Calculated properties

optB88-vdW run on AuSe₂Tl [I-4m2], (001) biaxial strain, ε = -1% finished: density of states within about 0.2 eV of the Fermi level = 0.795 states/eV per atom, mean Fermi velocity = 3.763 10⁵ m/s, energy relative to the unstrained cell = 0.427 meV/atom, mean in-plane stress, positive in tension = -0.192 GPa
PBEsol run on Ag₄Ni₃ [I4/mmm], in the Ni₃Cu₄ lattice finished: density of states within about 0.2 eV of the Fermi level = 0.733 states/eV per atom, spin polarisation near the Fermi level = -41.05 %, largest spin moment on one atom = 0.306 μB
LDA run on GeSi2C2Sn [Imm2] finished: density of states within about 0.2 eV of the Fermi level = 0.245 states/eV per atom
PBE run on B2 PdTi finished: density of states within about 0.2 eV of the Fermi level = 1.583 states/eV per atom, mean Fermi velocity = 3.509 10⁵ m/s
LDA run on ordered MoAs₀.₇₅P₀.₂₅ [C2], (100) biaxial strain, ε = -1% finished: density of states within about 0.2 eV of the Fermi level = 0.639 states/eV per atom, energy relative to the unstrained cell = 4.659 meV/atom, mean in-plane stress, positive in tension = -4.822 GPa
PBE run on C₃NTi₄ [R-3m], (0001) biaxial strain, ε = +1.5% finished: density of states within about 0.2 eV of the Fermi level = 0.201 states/eV per atom, energy relative to the unstrained cell = 7.822 meV/atom, mean in-plane stress, positive in tension = 8.384 GPa
MS2 run on AsBrCdSi [P3m1] (remark: doubtful: the average over energy may be far from the value at the Fermi level itself, and can even change the other way) finished: density of states within about 0.2 eV of the Fermi level = 0.121 states/eV per atom
PBEsol+SOC run on HgNSbTi [P3m1] (remark: doubtful) finished: density of states within about 0.2 eV of the Fermi level = 0.145 states/eV per atom
AM05 run on BrFe₂P [R-3m] (remark: doubtful) finished: density of states within about 0.2 eV of the Fermi level = 0.615 states/eV per atom, spin polarisation near the Fermi level = -67.73 %
PBE run on VW2N3 [P-6m2] finished: density of states within about 0.2 eV of the Fermi level = 0.478 states/eV per atom
r2SCAN run on Nb₂Zr [I4/mmm] finished: density of states within about 0.2 eV of the Fermi level = 1.380 states/eV per atom
PBE run on CaIrO₄Sr [I4mm] finished: density of states within about 0.2 eV of the Fermi level = 0.478 states/eV per atom, largest spin moment on one atom = 0.375 μB
PBEsol run on CoGeNiS₄ [Cm], in the CoNiSnS₄ lattice finished: density of states within about 0.2 eV of the Fermi level = 0.469 states/eV per atom
PBE run on C₅Ta₄Zr [C2/m], (001) biaxial strain, ε = -2.4% finished: density of states within about 0.2 eV of the Fermi level = 0.289 states/eV per atom, energy relative to the unstrained cell = 30.09 meV/atom, mean in-plane stress, positive in tension = -17.89 GPa
vdW-DF2 run on Co₂IrRh [R-3m], shear strain of +2.25% between the [0001] and [1-100] directions finished: density of states within about 0.2 eV of the Fermi level = 1.575 states/eV per atom, mean Fermi velocity = 3.108 10⁵ m/s, spin polarisation near the Fermi level = -32.73 %, largest spin moment on one atom = 1.878 μB, energy relative to the unstrained cell = 1.470 meV/atom, shear stress = 1.553 GPa
AM05 run on Cu6GaBi [P-6m2] finished: density of states within about 0.2 eV of the Fermi level = 0.304 states/eV per atom